Task: estimate the SevenNet-l3i5 (machine-learned potential) result for Ca6IrO (P-31m).
Answer: enthalpy of formation -0.72 eV/atom

Q: What does DFT-PBEsol give for CuPd5Cd2 (I4/mmm)?
A: The density of states within about 0.2 eV of the Fermi energy is 0.620 states/eV per atom.

Q: What does rev-vdW-DF2 give for W4Se5Te3 (P3m1)?
A: The volume is 22.3 Å^3/atom.

Q: What does rev-vdW-DF2 give for NiSb4Te7 (P-3m1) (at 2 GPa)?
A: The volume is 28.4 Å^3/atom.